DFT results

CrAu2Ni (I-4m2), uniaxial strain ε = -2.4% along [110]
functional: PBEsol
mean transverse strain: 0.707 %

RaAgSF (P4/nmm), uniaxial strain ε = +3% along [001]
functional: HSE06
mean transverse strain: -0.943 %

SrScAg2Ga2 (P-3m1), uniaxial strain ε = +0.75% along [0001]
functional: r2SCAN
mean transverse strain: -0.082 %

NiO (R-3m), uniaxial strain ε = -0.75% along [1-100]
functional: PBEsol
mean transverse strain: 0.285 %

In4NAs2Sb (R3m), uniaxial strain ε = -1% along [0001]
functional: r2SCAN
mean transverse strain: 0.293 %

Ti3Co3Ge2Si (P-62m), -3% uniaxial strain along [11-20]
functional: PBEsol
mean transverse strain: 0.941 %

MnCo3Al2 (P-3m1), uniaxial strain ε = -1.5% along [0001]
functional: PBEsol
mean transverse strain: 0.292 %

NbMo2S3Se3 (P3m1), -0.5% uniaxial strain along [1-100]
functional: r2SCAN+D3(BJ)
mean transverse strain: 0.116 %

La5SbBi4 (I4/m), uniaxial strain ε = -1% along [001]
functional: r2SCAN
mean transverse strain: 0.112 %

AgAu7CuSn2 (Cm), -2.25% uniaxial strain along [100]
functional: r2SCAN
mean transverse strain: 1.106 %

TaN (P-62m), uniaxial strain ε = +2% along [1-100]
functional: r2SCAN
mean transverse strain: -0.493 %

Fe2NiB (I-4), uniaxial strain ε = -0.5% along [001]
functional: r2SCAN
mean transverse strain: 0.128 %

Ti3MoAl2 (P-3m1), +1.5% uniaxial strain along [0001]
functional: r2SCAN
mean transverse strain: -0.280 %

RhLiZnGa (Pm), +1.5% uniaxial strain along [001]
functional: r2SCAN
mean transverse strain: -0.346 %

Ga4Al4Te3SeS4 (P3m1), uniaxial strain ε = -1.5% along [11-20]
functional: HSE06+D3
mean transverse strain: 0.463 %

SrNiCuSi (P63mc), uniaxial strain ε = -0.8% along [11-20]
functional: r2SCAN
mean transverse strain: 0.211 %

Ga2AlB2P5 (R3m), +2% uniaxial strain along [0001]
functional: r2SCAN
mean transverse strain: -0.364 %

MgZnSe2 (P-6m2), +2% uniaxial strain along [0001]
functional: PBEsol
mean transverse strain: -0.432 %

K4OBr2 (I4/mmm), +1% uniaxial strain along [110]
functional: r2SCAN
mean transverse strain: -0.280 %

Tl3SeO4F (I4/mcm), +2.4% uniaxial strain along [001]
functional: r2SCAN
mean transverse strain: -0.932 %

Hf6RhPb2 (P-62m), -1% uniaxial strain along [0001]
functional: r2SCAN
mean transverse strain: 0.324 %

AlB2-type TiB2 (P6/mmm), uniaxial strain ε = +1.2% along [11-20]
functional: r2SCAN
mean transverse strain: -0.156 %

VMo2TaSe8 (P3m1), uniaxial strain ε = -0.75% along [11-20]
functional: r2SCAN+rVV10
mean transverse strain: 0.155 %

Y2Co4Si3P (P4mm), uniaxial strain ε = +2% along [110]
functional: r2SCAN
mean transverse strain: -0.528 %